(101) surface of α-cristobalite SiO2 with a single-silanol density of 4.9 nm⁻², etch step (*NH)SiF3 + H2O(g) → *NH2 + SiF3(OH)(g) (H2O breaking the last Si-N back bond), periodic slab with a lateral area of 1.63 nm² | transition-state theory on HSE06-D3(BJ)//r2SCAN+rVV10 with a ωB97M-V cluster correction (remark: r2SCAN+rVV10 missed its lab check on barriers) | log10 of the reaction rate per free site in s⁻¹ from the gas phase at 1 Torr and 250 °C -5.0 | log10 of the reaction rate per free site in s⁻¹ from the gas phase at 1 Torr and 600 °C -2.3 | log₁₀[k(25 °C)/s⁻¹] for reaction from the adsorbed complex -11.6 | log₁₀[k(250 °C)/s⁻¹] for reaction from the adsorbed complex -1.7 | log₁₀[k(600 °C)/s⁻¹] for reaction from the adsorbed complex 3.6
hydrogen-terminated Si(001)-2×1 surface with SB steps in the rebonded configuration, reaction SnH4(g) + H* → SnH3* + H2(g) (exchange with a surface group; the two bonds swap partners) at a surface Si atom that is rebonded to a step, 4.73 nm² slab cell | transition-state theory on HSE06-D3(BJ)//r2SCAN+rVV10 (remark: not checked against measurements; a lower path may exist) | log10 of the reaction rate per free site in s⁻¹ from the gas at 1 Torr and 400 °C -11.1 | log10 of the reaction rate per free site in s⁻¹ from the gas at 1 Torr and 600 °C -7.7 | log10 of the reaction rate per free site in s⁻¹ from the gas at 1 Torr and 800 °C -5.5 | log10 of the reaction rate per free site in s⁻¹ from the gas at 1 Torr and 1000 °C -3.9 | lg(k/s⁻¹), adsorbed state → TS, at 400 °C -4.1 | lg(k/s⁻¹), adsorbed state → TS, at 600 °C -0.3
otherwise H-saturated Si(110), reaction Ge2H6(g) → GeH3* + GeH3* (dissociative adsorption) at two bonded surface atoms (bare Ge and bare Ge), 1.25 nm² slab cell | transition-state theory on rev-vdW-DF2//r2SCAN+rVV10 (remark: r2SCAN+rVV10 missed its lab check on barriers) | log10 of the reaction rate per free site in s⁻¹ from the gas at 1 Torr and 400 °C -1.1 | log10 of the reaction rate per free site in s⁻¹ from the gas at 1 Torr and 600 °C -0.4 | log10 of the reaction rate per free site in s⁻¹ from the gas at 1 Torr and 800 °C 0.0 | log10 of the reaction rate per free site in s⁻¹ from the gas at 1 Torr and 1000 °C 0.4 | lg(k/s⁻¹), adsorbed state → TS, at 400 °C 7.2 | lg(k/s⁻¹), adsorbed state → TS, at 600 °C 8.4